{"formula": "Co₂RhRu", "sg": "C2/m", "case": "(100)-plane biaxial strain: +1%", "xc": "DFT (PBE)", "lattice parameter a [Å]": 8.472, "b-axis lattice constant [Å]": 2.650, "lattice constant c [Å]": 4.606, "ρ_calc [g/cm³]": 10.51, "mean nearest-neighbour (NN) spacing [Å]": 2.575, "shortest Rh–neighbor distance in the first coordination shell [Å]": 2.597}
{"formula": "YGe₂SbTe₅", "sg": "P3m1", "case": "pressure: 2 GPa", "xc": "GLLB-SC", "CBM effective mass [m₀]": 0.37}
{"formula": "MnBN₂", "sg": "P-6m2", "xc": "rVV10", "Fermi-level density of states [states/eV per atom]": 0.175, "average vF [10⁵ m/s]": 0.799}
{"formula": "WCrO6", "case": "sheet, on the lattice of WMoO6", "xc": "PBE+U", "remark": "doubtful", "EA [eV]": 8.09}